Computed values

- gaseous SiH3(StBu)⁺, doublet, cation of: (tert-butanethiolato)silane: ωB97X-D3(BJ) Hirshfeld charge on the Si atom 0.41 e, Hirshfeld charge on each lone H on the central Si -0.02 e, Hirshfeld charge on the tert-butanethiolato ligand 0.66 e, Hirshfeld spin population on the Si atom 0.04, Hirshfeld spin population on each lone H on the central Si 0, Hirshfeld spin population on the tert-butanethiolato ligand 0.92
- gaseous SiMe3(StBu)⁺, doublet, cation of: (tert-butanethiolato)trimethylsilane: ωB97X-D3(BJ) Hirshfeld charge on the Si atom 0.42 e, Hirshfeld charge on each methyl ligand 0.00 e, Hirshfeld charge on the tert-butanethiolato ligand 0.58 e, Hirshfeld spin population on the Si atom 0.03, Hirshfeld spin population on each methyl ligand 0.01, Hirshfeld spin population on the tert-butanethiolato ligand 0.92